DFT results

According to HSE06, nickel(IV) oxide (NiO2) in Fm-3m, no. 225 (remark: doubtful: it includes the strain energy of another functional's geometry) has a formation energy of 0.32 eV per atom. According to PBEsol, MgInMnCl6 in P312, no. 149 has a formation energy of -1.28 eV per atom. At the r2SCAN level, La2OsIrSi4 in Amm2, no. 38 shows a formation energy of -0.90 eV per atom. At the rSCAN level, LaO2 in Fm-3m, no. 225 shows a formation energy of -2.87 eV per atom. At the SCAN level, Ni5In2Pb in I4/mmm, no. 139 (remark: doubtful: it includes the strain energy of another functional's geometry) shows a formation energy of 0.14 eV per atom. At the SCAN+rVV10 level, Fe5Pb in Cmmm, no. 65 (remark: doubtful: it includes the strain energy of another functional's geometry) shows a formation energy of 0.23 eV per atom. At the PBEsol level, Pt3Ge in Imma shows a formation energy of -0.34 eV per atom. According to HSE06, Li5AgS4 in C2/m, no. 12 (remark: doubtful: it includes the strain energy of another functional's geometry) has a formation energy of -0.96 eV per atom.